According to transition-state theory on r²SCAN+rVV10 (no better than guessing on published processes), the initial uptake of Mo(C6H6)2 after the inhibitor acetic acid (100 Pa; a full layer wherever it stays) on bare TiN(100) vs. a-Al2O3, σ(OH) = 7.2 nm⁻² (precursor partial pressure 10 Pa) (remark: this method missed its lab check on sticking probabilities; first steps on ideal surfaces, not a film's selectivity; one patch of a glass that a learned potential made; the slab has a lower form; this approach missed its lab check on selectivity; uptake on Al2O3 is rough; uptake on TiN(100) is rough) has a log₁₀ of the uptake selectivity ratio, TiN(100) over Al2O3, at 150 °C of -24.1, a log₁₀ of the uptake selectivity ratio, TiN(100) over Al2O3, at 250 °C of -20.0 and a log₁₀ of the uptake selectivity ratio, TiN(100) over Al2O3, at 350 °C of -17.1.